Simulation summary

compound	symmetry	system	theory	remark	result
BaPdS2	Cmcm	-	r2SCAN + SOC	The undoped crystal's own electrons and holes change the coefficient by 10 μV/K or more up to 10¹⁸ per cm³ at 300 K, up to 10¹⁹ at 600 K and up to 10²⁰ at 900 K, and the second set's often at heavier doping and lower temperature too. Those values, of which some even have their sign reversed, hang on the gap, and on giving electrons and holes the same relaxation time. r2SCAN usually makes a gap too narrow. HSE06 gives these bands a gap of 1.19 eV	intrinsic carrier concentration at 300 K 9.4e+16 per cm³; intrinsic carrier concentration at 600 K 6.3e+18 per cm³; intrinsic carrier concentration at 900 K 3.6e+19 per cm³
ZnSnAs2	P-4m2	-	HSE06 + SOC	-	ratio of electrical conductivity to relaxation time at 300 K without doping 0.00015 ×10¹⁸ per Ω m s; ratio of electrical conductivity to relaxation time at 600 K without doping 0.033 ×10¹⁸ per Ω m s; ratio of electrical conductivity to relaxation time at 900 K without doping 0.29 ×10¹⁸ per Ω m s
hexagonal CdS	-	mobile holes (h⁺)	HSE06 + SOC	-	Seebeck coefficient (1e+18 cm⁻³ doping, 300 K) 565 μV K⁻¹; Seebeck coefficient (1e+19 cm⁻³ doping, 300 K) 369 μV K⁻¹; Seebeck coefficient (1e+20 cm⁻³ doping, 300 K) 190 μV K⁻¹; Seebeck coefficient (1e+21 cm⁻³ doping, 300 K) 67 μV K⁻¹
SmSI	R-3m	at 600 K	r2SCAN+rVV10	-	median speed of heat-carrying phonons along the lowest-κ direction 1.1 km s⁻¹; median lifetime of heat-carrying phonons along the direction of lowest thermal conductivity 33 ps
TiFe4Si3	P4/mmm	-	r2SCAN + SOC	The undoped crystal's own electrons and holes change the coefficient by 10 μV/K or more up to 10¹⁹ per cm³ at 300 K, up to 10²⁰ at 600 K and up to 10²⁰ at 900 K, and the second set's often at heavier doping and lower temperature too. Those values hang on the gap, and on giving electrons and holes the same relaxation time. HSE06 gives these bands a gap of 1.10 eV	ratio of electrical conductivity to relaxation time at 300 K without doping 0.36 ×10¹⁸ per Ω m s; ratio of electrical conductivity to relaxation time at 600 K without doping 4.4 ×10¹⁸ per Ω m s; ratio of electrical conductivity to relaxation time at 900 K without doping 13 ×10¹⁸ per Ω m s
MgIn2Se2S2	R-3m	-	r2SCAN and r2SCAN+rVV10	-	highest longitudinal-optic (LO) polar mode frequency 398 cm⁻¹
Cu3PO4	P-3m1	mobile holes (h⁺)	HSE06 + SOC	-	Seebeck coefficient (1e+18 cm⁻³ doping, 600 K) 834 μV K⁻¹; Seebeck coefficient (1e+19 cm⁻³ doping, 600 K) 636 μV K⁻¹; Seebeck coefficient (1e+20 cm⁻³ doping, 600 K) 438 μV K⁻¹; Seebeck coefficient (1e+21 cm⁻³ doping, 600 K) 242 μV K⁻¹
Li2SrSnS4	I-42m	-	r²SCAN	-	powder d_eff 6.75 pm/V; maximum SHG coefficient d for parallel pump and harmonic polarizations 9.22 pm/V; Miller's ratio 0.139 pm/V
Ca2Pt2Ge	C2/c	-	r²SCAN	-	vibrational free energy at 50 K 25 meV per atom; vibrational free energy at 100 K 19 meV per atom; vibrational free energy at 200 K -4 meV per atom; vibrational free energy at 298 K -38 meV per atom; vibrational free energy at 600 K -188 meV per atom; vibrational free energy at 1000 K -446 meV per atom
K3Na(SO4)2	P-3m1	mobile holes (h⁺)	r2SCAN + SOC	The holes are so heavy that they may hop rather than move in bands, which the calculation assumes	maximum PF/τ at 300 K 18 ×10¹⁰ W/(m K² s); maximum PF/τ at 600 K 18 ×10¹⁰ W/(m K² s); maximum PF/τ at 900 K 17 ×10¹⁰ W/(m K² s)
Mg10Si3O14F4	Pnnm	-	r²SCAN	-	highest longitudinal-optic (LO) polar mode frequency 1005 cm⁻¹
AgVTeO6	P-31c	-	r²SCAN	-	first-neighbor distance r(V–O) 1.89 Å; first-neighbor distance r(Te–O) 1.93 Å; first-neighbor distance r(Ag–O) 2.43 Å
La2IrO5	I4/m	-	r²SCAN	without LO-TO splitting	highest optical phonon frequency at Γ 736 cm⁻¹
ZnBeTe2	P-4m2	-	r2SCAN+rVV10 and r2SCAN	-	elastic modulus c11 105 GPa; elastic modulus c12 22.0 GPa; elastic modulus c13 41.9 GPa; elastic modulus c33 87.8 GPa; elastic modulus c44 41.1 GPa; elastic modulus c66 22.0 GPa
defect chalcopyrite HgIn2Te4	-	-	r2SCAN and r2SCAN+rVV10	-	highest longitudinal-optic (LO) polar mode frequency 184 cm⁻¹
MgTa2O6	Pmn21	-	r²SCAN	-	highest electromechanical coupling k² in the thickness-shear mode 26.3 %; highest transverse thin-film piezoelectric coefficient e_31,f 4.09 C m⁻²; maximum harvesting FOM (e_31,f)²/(ε_0ε_r) 35.8 GPa
CaGa2S4	Fddd	-	r²SCAN	-	vibrational frequency with the highest IR intensity 206 cm⁻¹; I_IR of the strongest band 285 km/mol; summed IR intensity ΣI_IR 2529 km/mol; highest longitudinal-optic (LO) polar mode frequency 408 cm⁻¹
Cr2VS4	Cm	at T = 300 K	r²SCAN	-	50% thermal conductivity accumulation frequency at 100 nm grain size 97 cm⁻¹; 90% thermal conductivity accumulation frequency at 100 nm grain size 180 cm⁻¹
AgInSe2	R3m	-	r2SCAN+rVV10	has imaginary modes; may be too low, without LO-TO splitting	maximum phonon frequency 234 cm⁻¹
Y3NbO7	C2221	-	r²SCAN	-	average on-site IFC (Y) 214 N/m; average on-site IFC (Nb) 464 N/m; average on-site IFC (O) 191 N/m
Sr(VO)2(PO4)2	Fdd2	-	r2SCAN+U	-	vibrational free energy at 50 K 88 meV per atom; vibrational free energy at 100 K 87 meV per atom; vibrational free energy at 200 K 80 meV per atom; vibrational free energy at 298 K 67 meV per atom; vibrational free energy at 600 K -5 meV per atom; vibrational free energy at 1000 K -154 meV per atom
Ca4SnS5	I4	holes	HSE06 + SOC	-	Seebeck coefficient (1e+18 cm⁻³ doping, 600 K) 651 μV K⁻¹; Seebeck coefficient (1e+19 cm⁻³ doping, 600 K) 452 μV K⁻¹; Seebeck coefficient (1e+20 cm⁻³ doping, 600 K) 253 μV K⁻¹; Seebeck coefficient (1e+21 cm⁻³ doping, 600 K) 44 μV K⁻¹
Y4Zr3O12	P1	-	r²SCAN	-	square root of the a-axis mean-square displacement of Y at 298 K 0.063 Å; root mean square displacement (RMSD) of Y along the crystallographic b axis at 298 K 0.066 Å; rms displacement of Y along c at 298 K 0.064 Å; square root of the a-axis mean-square displacement of Zr at 298 K 0.060 Å; root mean square displacement (RMSD) of Zr along the crystallographic b axis at 298 K 0.063 Å; rms displacement of Zr along c at 298 K 0.064 Å
ScCrS3	R-3	at T = 300 K	r²SCAN	-	median free path ℓ of the phonons that carry heat 51 nm; median velocity of the phonons responsible for heat conduction 3.3 km s⁻¹; τ_median of heat-conducting phonons 12 ps